DFT results

crystal  case  functional  remark  quadrupole coupling C_Q of ¹⁷O [MHz]
amorphous InGaZnO4 cooled from the melt at 270 K/ps  O atom (bonded to 3 In at 2.07 to 2.13 Å), defect-free quenched configuration #1  HSE06 on r²SCAN geometries  such values missed their lab check; a learned potential made the glass  5.01